Computed values

HSE06 run on hexagonal MgSrGe₄ (space group P6/mmm, hexagonal) (remark: doubtful: it includes the strain energy of another functional's geometry) finished: formation energy = -0.15 eV/atom